First-principles data

Compound, Symmetry, Case, Functional, Remark, Result
rhombohedral chromium germanium telluride (CrGeTe3), R-3, -, r2SCAN+rVV10, -, energy cost of exfoliation per unit area (ΔE_exf) 18.29 meV Å⁻²
cubic potassium thioarsenate (K3AsS4), I-43m, spin polarization neglected, HSEsol, -, atomic volume 27.4 Å³/atom
rhombohedral Ni9Gd2La(0001) surface, R-3m, -, r²SCAN, -, vacuum work function 3.07 eV
cubic VSc16Mg7O32, P-43m, -, r2SCAN0, -, D_calc 3.63 g/cm^3; ΔE vs. competing phases 68 meV atom⁻¹
monoclinic Ga5Pd13(40-1) surface, C2/m, -, r²SCAN, -, vacuum work function 4.64 eV
Sr24Hf3ReO32, Pm-3m, -, HSEsol, -, enthalpy of formation -2.96 eV/atom
GaAlSb2, R3m, (11-20) surface, r2SCAN+rVV10, -, CBM depth below vacuum (semi-local functional) 3.95 eV; ionisation energy I at the semilocal level 4.81 eV
orthorhombic Sn3Ca7O2(010) surface, Cmmm, -, r²SCAN, "on (010), next to Ca and Sn", energy barrier for dissociating gaseous N2 on the surface (r²SCAN) 1.03 eV; r2SCAN dissociative adsorption energy of N2 (adjacent fragments) -0.55 eV